DFT results

- KHgI₃ in Pna2₁, #33: r²SCAN+rVV10 magnetization M 0.00 μB per atom
- NaGaS₂ in I4̄2d, #122: DFT-r2SCAN rigidity modulus 13 GPa, elastic modulus (E) 35 GPa
- Ta₄C₂N in R3̄m, #166: DFT-r2SCAN mass per unit volume 14.80 g/cm³, E_compound − E_competing phases 79 meV per atom, E_coh 8.22 eV/atom, D(E_F) 0.29 per eV per atom
- CaMgO2 in R-3m: DFT-r2SCAN B_0 136 GPa